Crystal, Space group, Theory, 248 nm k value of the film, Re(ñ) of the film at 248 nm
La₆BiO₁₂, R-3, "r2SCAN, with independent particles", 0.06, 2.32
BiCu7O12, Im-3, "r2SCAN+U with the gap of HSE06, with independent particles", 1.93, 1.50
BaHfS₃, P6₃/mmc, "r2SCAN with the gap of HSE06, with independent particles", 1.29, 2.48
TiNbO₃N, Amm2, "r2SCAN+U with the gap of HSE06, with independent particles", 1.88, 2.84
SrTiN2, P4/nmm, "r2SCAN with the gap of HSE06, with independent particles", 1.19, 2.62
Li₂Ba₄SrGa₂P₄H₂S₂, P2₁/c, "r2SCAN with the gap of HSE06, with independent particles", 1.52, 2.56
Re₃Ru₂OsB₉, P3m1, "r2SCAN, with independent particles", 2.31, 3.10
TaVO₅, Cc, "r2SCAN+U with the gap of HSE06, with independent particles", 1.19, 2.83
CuNbO₃, R3c, "r2SCAN+U with the gap of HSE06, with independent particles", 0.62, 2.58
HfTe₂, R-3m, "r2SCAN+D4, with independent particles", 1.91, 2.40
TlSbO2, Pbcm, "r2SCAN with the gap of HSE06, with independent particles", 1.67, 2.69
O1-LiTiS₂, -, "r2SCAN, with independent particles", 1.73, 2.70
TiS₂, R-3m, "r2SCAN+D4 with the gap of HSE06, with independent particles", 2.16, 2.73
AgRhO₂, P6₃/mmc, "r2SCAN with the gap of HSE06, with independent particles", 1.38, 2.81
MgTi2N3, C2/m, "r2SCAN, with independent particles", 1.45, 2.94
Ta2Nb2C3S2, P-3m1, "r2SCAN+D4, with independent particles", 1.90, 2.79
wurtzite MgTe, -, "r2SCAN+rVV10 with the gap of HSE06, with independent particles", 1.78, 3.71
Li16Hf8WMo7O48, P1, "r2SCAN+U with the gap of HSE06, with independent particles", 0.31, 2.79
Ga₄OSe₅, P3m1, "r2SCAN with the gap of HSE06, with independent particles", 1.51, 2.81
PbO, P4/nmm, "r2SCAN with the gap of HSE06, with independent particles", 2.05, 2.92
bixbyite In2O3, Ia-3, "r2SCAN with the gap of HSE06, with independent particles", 0.38, 2.16
AgCdP, F-43m, "r2SCAN, with independent particles", 2.65, 2.13
BaSrMgMoO₆, F-43m, "r2SCAN with the gap of HSE06, with independent particles", 1.45, 2.41
AgBi₈Cu₇O₈Se₂S₆, C2, "r2SCAN+rVV10 with the gap of HSE06, with independent particles", 1.59, 2.78
tetragonal PbTiO₃, -, "r2SCAN with the gap of HSE06, with independent particles", 0.83, 3.17
BiBr₃, R-3c, "r2SCAN with the gap of HSE06, with independent particles", 2.04, 2.08
BiInWO₆, Pna2₁, "r2SCAN with the gap of HSE06, with independent particles", 0.98, 2.84
LiAgIn2Te4, I-4, "r2SCAN+rVV10 with the gap of HSE06, with independent particles", 1.86, 2.63
Hg2ZnTe3, Cc, "r2SCAN with the gap of HSE06, with independent particles", 1.76, 2.46
ZrTaC2, R-3m, "r2SCAN, with independent particles", 2.42, 2.79
Pb₆ZrO₈, I4/mmm, "r2SCAN with the gap of HSE06, with independent particles", 1.63, 2.93
MoReO₆, Fm-3m, "r2SCAN+U, with independent particles", 2.19, 1.03